Calculated properties

Formula	System	Functional	Remark	Result
hydroxylated monoclinic HfO2 (001) facet with 7.6 μ-OH groups per nm²	C atom (bonded to 3 H and C) of intact adsorbed EtOH, adsorbed at a surface density of 0.95 × 10¹⁴ per cm²	PBEsol ΔSCF on r2SCAN+rVV10 geometries	not checked against measurements	C 1s core-level shift relative to C bonded to 3 H and C in gas-phase EtOH -0.24 eV
hydroxylated alpha-phase Al2O3 (0001) with 15.3 × 10¹⁴ bridging OH groups per cm²	C atom (in a molecule with no bond to the surface; bonded to 3 H and Pt; one of 3 alike) of intact adsorbed Pt(MeCp)Me3, adsorbed at a surface density of 0.73 × 10¹⁴ per cm²	PBEsol ΔSCF on r2SCAN+rVV10 geometries	not checked against measurements	core-level C 1s binding-energy shift (relative to C bonded to 3 H and Pt in gaseous Pt(MeCp)Me3) -0.70 eV
NH2- and NH-covered beta-phase Si3N4(0001) (6.0 and 6.0 per nm², respectively)	C atom (in a molecule with no bond to the surface; bonded to H and 2 C) of intact adsorbed 2,2,6,6-tetramethyl-3,5-heptanedione (enol), adsorbed at a surface density of 0.67 × 10¹⁴ per cm²	PBEsol ΔSCF on r2SCAN+rVV10 geometries	not checked against measurements	core-level C 1s binding-energy shift (relative to C bonded to H and 2 C in gaseous Hthd) -0.68 eV
bixbyite Y2O3 exposing an adsorbate-free (111) plane	C atom (in C3H9Si; bonded to 3 H and Si; one of 2 alike) of reacted SiMe3Cl (split into C3H9Si (on O and Y) and Cl (on Y)), adsorbed at a surface density of 0.52 × 10¹⁴ per cm²	r2SCAN ΔSCF on r2SCAN+rVV10 geometries	not checked against measurements; other products may be lower	C 1s photoelectron line shift in binding energy, with C coordinated to 3 H and one Si in TMCS vapor set to zero -1.25 eV; initial state contribution to the C 1s XPS shift relative to C bonded to 3 H and Si in SiMe3Cl vapour -0.32 eV; screening contribution to the C 1s binding-energy shift relative to C bonded to 3 H and Si in chlorotrimethylsilane vapour -0.93 eV